| Formula | Symmetry | System | Method | Remark | Result |
|---|---|---|---|---|---|
| amorphous InGaZnO_x (In/Ga/Zn molar ratio 4/2/3) | - | Zn atom (bonded to 5 O; 3.16 Å from the defect) at an O vacancy (charge +2; the missing O was bonded to 2 In, 1 Ga and 1 Zn; nearest metals Ga at 2.0 Å, In at 2.1 Å, In at 2.5 Å, Zn at 2.6 Å and Zn at 3.2 Å) | DFT (r2SCAN) | not checked against measurements; a learned potential made the glass; without the cell's charged background, about 0.2 eV higher per unit of positive charge; with the core hole its sign may differ | initial-state zinc 1s core-electron binding energy minus its mean value in the film without defects -0.13 eV; Zn 1s binding energy shift in the initial-state approximation, relative to the same atom without the defect 0.00 eV |
| gaseous BS | - | name: boron monosulfide | binary-encounter-Bethe (BEB) theory on Hartree-Fock orbitals with an ωB97M-V threshold | not checked against measurements | electron-impact total ionization cross section (TICS) at 100 eV 5.02 Å²; electron-impact total ionization cross section (TICS) at 200 eV 3.74 Å²; electron-impact total ionization cross section (TICS) at 500 eV 2.09 Å²; electron-impact total ionization cross section (TICS) at 1000 eV 1.24 Å² |
| silicon nitride (Si3N4) | P6_3/m, No. 176 | β-Si3N4 prototype, compression ∥ [10-10], all other σij = 0 | DFT (r2SCAN) | - | Si-N bond length (most elongated or least shortened bond) under a compressive strain of 0% 1.735 Å; Si-N bond length (most elongated or least shortened bond) under a compressive strain of 0.8% 1.736 Å; Si-N bond length (most elongated or least shortened bond) under a compressive strain of 2% 1.736 Å; Si-N bond length (most elongated or least shortened bond) under a compressive strain of 4% 1.737 Å; Si-N bond length (most elongated or least shortened bond) under a compressive strain of 6% 1.740 Å; Si-N bond length (most elongated or least shortened bond) under a compressive strain of 8% 1.743 Å |
| isolated neutral F–Cr atom pair | - | lowest electronic state identified | scalar-relativistic r2SCAN | - | highest occupied molecular orbital energy at a separation of 0.4 Å -4.00 eV; highest occupied molecular orbital energy at a separation of 0.45 Å -4.10 eV; highest occupied molecular orbital energy at a separation of 0.5 Å -3.58 eV; highest occupied molecular orbital energy at a separation of 0.6 Å -3.39 eV; highest occupied molecular orbital energy at a separation of 0.7 Å -3.16 eV; highest occupied molecular orbital energy at a separation of 0.8 Å -2.89 eV |